Q: What does DFT-r2SCAN give for interstitial Zn (Zn_i) in monoclinic Zr4N5 (C2/m)?
A: The change of the cell's net moment with one Zn atom added is 0.00 μB.

Task: estimate the r²SCAN+rVV10 result for interstitial Zn (Zn_i) in tetragonal Ga2SiTe (I-42d).
Answer: change of the cell's net moment with one Zn atom added 0.00 μB

Q: What does DFT-r2SCAN give for interstitial Zn (Zn_i) in rhombohedral HfZrN2 (R-3m)?
A: The change of the cell's net moment with one Zn atom added is 0.00 μB.